Ga3 In1 P3 Sb1 in R3m, (0001)-plane biaxial strain: +0.5% / GFN1-xTB (tight binding) / strain energy: 0.512 meV per atom / half-trace of the in-plane stress tensor (compression negative): 0.657 GPa
Ag3 Ba2 Li1 Y2 in I4mm, -1% uniaxial strain parallel to [001] / HISS / calculated VBM–CBM gap: 0.00 eV